First-principles data

Formula & Symmetry & Theory & V/N [Å^3/atom] \\
\hline
rhombohedral K$_2$Ba$_4$Fe$_4$Sn$_3$O$_{17}$ & R32 & DFT-HSE06 & 17 \\
SrZn2MoN4 & Pna21 & DFT-r2SCAN & 14 \\
La2Zn2BN3 & Cmcm & DFT-r2SCAN & 15 \\
tetragonal BiSc$_2$F$_3$ & P4mm & r2SCAN+rVV10 & 20 \\